Sc3Te (Cmcm) / r²SCAN / Sc 3d PDOS at E_F (states/eV/Sc atom) 0.84 / Te 5s PDOS at E_F (states/eV/Te atom) 0.008 / Te 5p PDOS at E_F (states/eV/Te atom) 0.057
Dy₃Au₃Sb₄ (I4̄3d) / r²SCAN / VB1–VB2 splitting 0.00 eV
Y3Mg3RhAl2 (P-62m) / r²SCAN / real part of the dielectric function at 633 nm -7.2 / Im(ε) at 633 nm 22
Ce(SO₄)₂·4H₂O (Fddd) / HSE06 / computed energy band gap 2.70 eV
Y₂CuSn₂ (C2/m) / r²SCAN / elastic stiffness C46 -1.1 GPa
lead(II) zirconate (P4mm) / r²SCAN / ⟨q_Bader⟩(Pb) 1.39 e / ⟨q_Bader⟩(Zr) 2.65 e / ⟨q_Bader⟩(O) -1.35 e
caesium aluminate (Fd3̄m) / r2SCAN+SOC / spin splitting ΔE_VB 0.00 meV / linear-in-k valence-band spin-splitting parameter 0.00 eV Å / spin splitting Δ_CB 0.00 meV / CB spin-splitting coefficient α 0.00 eV Å
Cu3Co3Te2O12 (I213) / r2SCAN+U / formation energy from the elements -1.13 eV atom⁻¹
MnI2 (P-3m1) / r2SCAN+U+rVV10 / T_MFA 17 K / θ_CW 7.6 K / magnon bandwidth 3.1 meV / maximum magnon velocity 0.52 km s⁻¹; vs lab value: Curie-Weiss temperature -4 K (polycrystal, magnetic susceptibility)
Mn₃B₇O₁₃F boracite / r2SCAN+U / bandgap pressure coefficient α_P -8.7 meV/GPa / computed dE_g/d ln V 1.19 eV / computed V(∂E_g^dir/∂V) 0.95 eV / d(log moment)/d(log volume) 0.03 / K 137 GPa
Sr₂ZnHfS₅ (Cmc2₁) / r2SCAN+SOC / spin splitting ΔE_VB 0.00 meV / linear-in-k valence-band spin-splitting parameter 0.06 eV Å / spin splitting Δ_CB 0.00 meV
Na₄NpSe₅ (I4/m) / r2SCAN+rVV10 / ⟨V_Bader⟩(Na) 9.3 Å³ / ⟨V_Bader⟩(Np) 19.2 Å³ / ⟨V_Bader⟩(Se) 38.0 Å³
NbRhIrGa (I-4m2) / r²SCAN / Nb 4d PDOS at E_F (states/eV/Nb atom) 0.45 / Rh 4d PDOS at E_F (states/eV/Rh atom) 0.27 / Ir 5d PDOS at E_F (states/eV/Ir atom) 0.19 / Ga 4s PDOS at E_F (states/eV/Ga atom) 0.005 / Ga 4p PDOS at E_F (states/eV/Ga atom) 0.11
Sr₂FeN₂ (C2/m) / r²SCAN / EFG V_zz (Fe) 10.1 ×10²¹ V/m² / Fe-site field-gradient asymmetry parameter 0.99
Na2MnSe2S (C2/m) / r²SCAN / V/N 20.8 Å³ per atom
La₃Ga₃Al₂ (Cmcm) / r²SCAN / total magnetic moment per atom 0.00 μB per atom